DFT results

Cu₄Te₄Ti [I4̄2m], uniaxially strained by -0.75% along [110] by GGA-PBEsol → softest optical mode frequency at q = 0 (negative if unstable) 61.63 cm⁻¹
ZnWO4 [I41/a] by GGA-PBEsol → softest optical mode frequency at q = 0 (negative if unstable) -92.65 cm⁻¹, average ε_∞ 5.359, orientationally averaged refractive index in the long-wavelength limit 2.315, n_e − n_o -0.145; vs experiment: ZnWO4 (P2/c): refractive index 2.19 (single crystal, at 633 nm)
GaAl6As7 [R3m] by GFN1-xTB (tight binding) → softest optical mode frequency at q = 0 (negative if unstable) 30.16 cm⁻¹
BaNi [P6₃/mmc] by r²SCAN → softest optical mode frequency at q = 0 (negative if unstable) 41.45 cm⁻¹